Simulation summary

| compound | space group | system | functional | remark | result |
|---|---|---|---|---|---|
| titanium orthosilicate | Cmmm | (010) surface plane, slab thickness = 6.4 Å | DFT-PBE | - | ⟨d$_{NN}$⟩ 1.803 angstrom; film thickness t from the outermost nuclear positions 5.760 angstrom; separation of the closest pair of atoms 1.703 angstrom |
| Ge1 N4 Si1 Sn1 | P2$_1$/m | - | DFT-PBEsol | doubtful | E$_f$ -0.32 eV per atom |
| Cd2 S1 Se1 | P4/nmm | - | DFT-r2SCAN | - | E$_f$ -0.69 eV per atom |
| Ge7Si | R3m | P substituting for Ge (site 3 of 7), 1 in 28 | PET-OMAD-S (machine-learned potential) | - | ΔE$_{sub}$ 0.38 eV |